1. Ba8Au2P2TeSeS2 (space group Pm): r2SCAN0 calculated band gap E_g 1.80 eV
2. NbPd, (100) thin film, about 9 Å thick (on the ordered crystal's own axes), with V for the outermost Nb: HSEsol calculated band gap E_g 0.00 eV